[HISS] O3≡Si• dangling bond near the SiO₂/Si(110) interface, 4.3 Å into the amorphous SiO2 from interface 2, total charge 0, reaction: Si• + H2O → Si-OH + H (remark: one path at one site in one model; an end point may not be fully relaxed; more than one step, with one saddle converged; r2SCAN's zero-point terms may not suit the hybrids; not checked against measurements): E_TS relative to neutral DB + H₂O(g) = 0.38 eV